First-principles data

Compound, Space group, Case, Method, Remark, Result, experiment
Pb2O3, P2_1/c, "(010) slab, 8.6 Å film", r²SCAN, -, electron affinity 4.33 eV, -
CsI, -, "film with its surfaces parallel to the (110) planes, about 10 Å thick, with K for the outermost Cs", PBEsol, -, electron affinity 2.32 eV, -
TlBiS2, R-3m, "(11-20) surface, 4.1 Å film", PBEsol, -, ionization potential 5.00 eV, -
NaCl-type KH, -, -, PBEsol+D3, -, shear modulus (Hill average) 10.88 GPa; Young's modulus (Hill average) 26.05 GPa; elastic constant C11 32.40 GPa; elastic constant C12 5.27 GPa; elastic constant C44 9.39 GPa; Poisson's ratio (Hill average) 0.197, -
RuRh5, C2/m, "(100) surface, 11.3 Å film", PBE, -, work function 4.93 eV, -
ZrVMnOs, F-43m, "(110) slab, 4.4 Å film", PBE, doubtful, density of states within about 0.2 eV of the Fermi level 1.399 states/eV per atom, -
BaSrO2, R-3m, "(11-20) slab, 7.6 Å film", rigid-ion Morse (force field), -, surface energy 1.01 J/m², -
alpha-Ti2O3, -, "(0001) slab, 7.0 Å film", CHGNet 0.3.0 (machine-learned potential), -, surface energy 0.76 J/m², -
K2NaGaAs2, C2/c, "Ti substituting for Ga, 1 in 4", MACE-MPA-0+D3(BJ) (machine-learned potential), -, substitution energy -0.63 eV, -
PNbS4, I-4, "Mo substitutional on Nb, 1 in 8", PBEsol, -, substitution energy 1.20 eV, -
rutile MoO2, P4_2/mnm, -, AM05, -, density of states within about 0.2 eV of the Fermi level 0.531 states/eV per atom; spin polarisation near the Fermi level 33.76 %; largest spin moment on one atom 1.069 μB, -
ZnS, Cm, -, r²SCAN, -, theoretical widest gap near the Fermi level 2.822 eV; theoretical gap between filled and empty levels 2.822 eV, "ZnS (phase not stated): band gap 3.66 eV (direct, bulk)"